DFT results

Compound & Symmetry & Case & Theory & Calculated energy band gap [eV] & lab value \\
\hline
rhombohedral InAlO3 & R3 & (0001)-plane biaxial strain: -1.5% & HSE06@PBE & 4.4 & - \\
cubic Mn3ZnC & Pm-3m & FM & RPBE & 0.0 & - \\
orthorhombic ordered ZrSe0.5S0.5 & Imm2 & fixed Ti2SeS cell & r2SCAN & 0.0 & - \\
scheelite-type NaO4I & I41/a & P = 12 GPa & GW (G₀W₀@PBE) & 3.8 & - \\
hexagonal Rb3Sb & P63/mmc & - & LDA & 0.0 & Rb3Sb (cubic): band gap 1.0 eV (p-type photocathode) \\
monoclinic ordered Ge0.25Si0.75O2 & P2/m & (010)-plane biaxial strain: +1% & HSE03 & 5.5 & - \\
triclinic ordered Ta0.5Nb0.5WS4 & P1 & (100)-plane biaxial strain: -1% & r2SCAN+D3(BJ) & 0.0 & - \\
Sr2ZrRuO6 & P4/mmm & at 8 GPa & RPBE & 0.0 & - \\